formula; space group; case; functional; remark; result
In2CrTeO8; Cmmm; (010) surface, 6.9 Å film; DFT-HSE06; -; computed band gap 2.13 eV
monoclinic Au6In2Sn; C2/m, No. 12; -; DFT-PBEsol; -; "lattice constant a 4.930 Å; lattice constant b 16.04 Å; lattice constant c 4.928 Å"
monoclinic Ca2AlBiO6; P2_1/c, No. 14; substitutional tin on the bismuth site (SnBi), on 1 of 4 sublattice sites; r2SCAN0; doubtful; computed widest gap near the Fermi level 3.125 eV
orthorhombic Rb2PdF3Cl; Amm2, No. 38; (110) face, 8.9-Å-thick slab; PET-MAD-S 1.6 (machine-learned potential); -; surface energy 0.32 J/m2
tetragonal BaAuSn3; I4mm, No. 107; substitutional palladium on the gold site (PdAu), on 1 of 5 sublattice sites; PET-MAD-S 1.6 (machine-learned potential); -; substitution energy -0.70 eV
monoclinic Sc2Pt2Ga3Al; Cm, No. 8; (010) face, 4.2-Å-thick slab; r2SCAN+SOC; -; computed band gap 0.00 eV
orthorhombic YNiAl3; Pnma, No. 62; (001) face, 10.6-Å-thick slab; DFT-r2SCAN; -; work function 2.91 eV
D019 Fe3Sn; -; substitutional zinc on the iron site (ZnFe), on 1 of 18 sublattice sites; DFT-r2SCAN; -; "density of states within about 0.4 eV of the Fermi level 0.528 states/eV per atom; spin polarisation near the Fermi level -33.33 %; net spin moment of the cell 45.58 μB; largest spin moment on one atom 2.825 μB"
trigonal Ga5AlP3As3; P3m1, No. 156; substitutional tin on the gallium site (SnGa) (site 1 of 5), on 1 of 15 sublattice sites; r2SCAN+rVV10+SOC; doubtful; substitution energy 1.91 eV
orthorhombic Lu6AsS4; Cmcm, No. 63; -; DFT-PBEsol; -; formation energy -1.69 eV/atom
orthorhombic IrIn5; Pmma, No. 51; neutral indium monovacancy (VIn) (site 1 of 4), supercell of 24 atoms; r2SCAN+SOC; -; density of states within about 0.4 eV of the Fermi level 0.431 states/eV per atom
HfTi2VO8; Immm; -; DFT-HSE06; doubtful: it includes the strain energy of another functional's geometry; formation energy -3.10 eV/atom
hexagonal Zr4ZnGaC2; P-6m2, No. 187; (11-20) face, 6.6-Å-thick slab; DFT-r2SCAN; -; density of states within about 0.2 eV of the Fermi level 0.682 states/eV per atom
tetragonal TaMo2B2; P4/mbm, No. 127; substitutional aluminum on the boron site (AlB), on 1 of 12 sublattice sites; revTPSS; doubtful: it includes the strain energy of another functional's geometry; substitution energy 2.03 eV
rutile PbO2; -; (001) face, 5.1-Å-thick slab; SCAN; -; computed smallest direct gap 0.643 eV
tetragonal BaSc2O4; I4_1/amd, No. 141; -; DFT-r2SCAN; -; "computed widest gap near the Fermi level 3.645 eV; computed gap between filled and empty levels 3.645 eV"
hexagonal Nb2V3Al; P6_3/mmc, No. 194; -; DFT-HSE06; -; computed band gap 0.00 eV
tetragonal Sc2SbTe; P4/mmm, No. 123; (110) face, 11.6-Å-thick slab; BEEF-vdW; -; work function 3.82 eV
orthorhombic MgRuAs; Pnma, No. 62; neutral interstitial nitrogen atom (N_{i}), supercell of 24 atoms; DFT (LDA); -; density of states within about 0.4 eV of the Fermi level 0.427 states/eV per atom
monoclinic Cs4HClBr2; P2/m, No. 10; substitutional sulfur on the bromine site (SBr) (site 2 of 2), on 1 of 8 sublattice sites; r2SCAN+D4; -; "net spin moment of the cell 1 μB; largest spin moment on one atom 0.823 μB"
tetragonal PuPb2; I4_1/amd, No. 141; neutral lead self-interstitial (Pb_{i}), supercell of 24 atoms; DFT-PBEsol; doubtful: the result may have an error that comes from the set-up or the analysis; largest shift of a host atom 1.517 Å
monoclinic PtCuZn3; C2/c, No. 15; (001) face, 8.7-Å-thick slab; AM05; doubtful: it includes the strain energy of another functional's geometry; surface energy 1.55 J/m2
CrGe; -; film with its surfaces parallel to the (10-10) planes, thickness ≈ 12 Å, Pb substituted for the outermost Ge; DFT-r2SCAN; doubtful; net magnetic moment 0.60 μB/atom
orthorhombic Nb4ZnC2As; Amm2, No. 38; -; DFT-r2SCAN; -; "lattice constant a 12.64 Å; lattice constant b 3.250 Å; lattice constant c 5.628 Å; density 7.700 g/cm³; mean distance to the nearest neighbour 2.334 Å; mean distance from As to its 6 nearest neighbours 2.637 Å"
hexagonal La3IrPd2Sn3; P-62m, No. 189; (10-10) face, 13.1-Å-thick slab; r2SCAN+SOC; doubtful: it includes the strain energy of another functional's geometry; surface energy 1.09 J/m2
rhombohedral Hf2NbTi2C5; R-3m, No. 166; substitutional vanadium on the titanium site, on 1 of 8 sublattice sites; DFT-r2SCAN; -; substitution energy 1.28 eV
BeZnSi2As4; I-4; -; DFT-PBEsol; doubtful; "mean electronic relative permittivity 11.97; long-wavelength refractive index (mean over directions) 3.461"
Zr2AlSi2; -; film with its surfaces parallel to the (100) planes, ~8 Å thick, indexed on the ordered crystal's axes; DFT-r2SCAN; -; computed band gap 0.00 eV
trigonal Hf4S4SeTe3; P3m1, No. 156; substitutional niobium on the hafnium site (NbHf) (next to 3 S and 3 Se), on 1 of 12 sublattice sites; rVV10; -; substitution energy 2.10 eV
orthorhombic Hg3ZnS2Se2; Pmm2, No. 25; neutral selenium monovacancy (VSe), 32-atom supercell, elemental reference states; MS0; doubtful: it includes the strain energy of another functional's geometry; formation energy 1.32 eV
tetragonal SrS3; P-42_1m, No. 113; (100) face, 16.6-Å-thick slab; DFT-PBEsol; -; surface energy 0.43 J/m2
rhombohedral Ti2AlC; R-3m, No. 166; neutral carbon monovacancy (VC), supercell of 28 atoms; DFT-HSE06; -; density of states within about 0.4 eV of the Fermi level 0.378 states/eV per atom